We ran r2SCAN meta-GGA on MgBe3Ge4S8Cl8 (space group Cc) and found that its bulk modulus is 10 GPa.

We ran r2SCAN meta-GGA on Cu4AlSi (space group Amm2) and found that its bulk modulus is 151 GPa.

We ran r2SCAN meta-GGA on BaBi8O (space group P-3m1) and found that its bulk modulus is 26 GPa.

When SnGe4Si3 (space group I-42m) is calculated with r2SCAN meta-GGA, the bulk modulus is 75 GPa.